rhombohedral Ti2GaN (space group R3m) | DFT (r2SCAN) | plasma frequency 3.77 eV | rms Fermi velocity 4.07 ×10⁵ m/s | resistivity times mean free path 14.8 ×10⁻¹⁶ Ω m² | lowest plasma frequency 2.75 eV | highest plasma frequency 4.19 eV | resistivity times mean free path along best axis 13.0 ×10⁻¹⁶ Ω m²
Sc2IrPd3Si4 (space group P-4m2) | DFT (r2SCAN) | bulk modulus 164 GPa
orthorhombic Na2MgZnSb2 (space group Ibam) | r2SCAN+rVV10 | hole mass (along a) 0.28 m_e | hole mass (along c) 0.29 m_e | hole mass (along b) 1.4 m_e
rhombohedral LaHIBr (space group R3m) | hybrid DFT (HSE06) | computed band gap 4.3 eV
monoclinic Rb2SrCaF6 (space group P2_1/c) | DFT (r2SCAN) | electron density of states mass 0.52 m_e | effective density of conduction states at 300 K 9.4e+18 per cm³ | distance to the next conduction band 1.68 eV | hole mass 18 m_e | hole density of states mass 29 m_e | effective density of valence states at 300 K 4e+21 per cm³
trigonal Ra3Ta2VO9 (space group P-3m1) | r2SCAN+U | magnetic moment 0.0 μB/atom
tetragonal Cs3Ru2OCl10 (space group I4/mmm), 99Ru Mössbauer spectrum | r2SCAN+rVV10 | isomer shift against Ru metal (Ru) -0.22 mm/s | quadrupole coupling (Ru) 0.24 mm/s | field gradient Vzz (Ru) 3.09 ×10²¹ V/m² | field gradient's asymmetry (Ru) 0.00
rhombohedral MgPd4Ga3 (space group R3) | DFT (r2SCAN) | plasma frequency 5.35 eV | rms Fermi velocity 6.35 ×10⁵ m/s | resistivity times mean free path 11.4 ×10⁻¹⁶ Ω m² | lowest plasma frequency 5.09 eV | highest plasma frequency 5.48 eV | resistivity times mean free path along best axis 10.9 ×10⁻¹⁶ Ω m²
K3Sc3CrTe8 (space group R-3m) | r2SCAN+rVV10 | field gradient Vzz (K) -1.64 ×10²¹ V/m² | field gradient's asymmetry (K) 0.26 | quadrupole coupling size (K) 2.39 MHz | highest NQR line (K) 1.21 MHz | field gradient Vzz (Sc) 0.75 ×10²¹ V/m² | field gradient's asymmetry (Sc) 0.90
cubic PuSb4O12 (space group Im-3) | DFT (r2SCAN) | magnetic moment 0.2 μB/atom
tetragonal Fr2TlNbO4 (space group I-4) | DFT (r2SCAN) | field gradient Vzz (Tl) 18.1 ×10²¹ V/m² | field gradient's asymmetry (Tl) 0.00 | field gradient Vzz (Nb) 0.98 ×10²¹ V/m² | field gradient's asymmetry (Nb) 0.00 | quadrupole coupling size (Nb) 7.62 MHz | highest NQR line (Nb) 1.27 MHz
monoclinic Ta3Mo7 (space group C2/m) | DFT (r2SCAN) | width of hyperbolic range 0.00 eV | mean interband ε2 from 800 to 2500 nm 34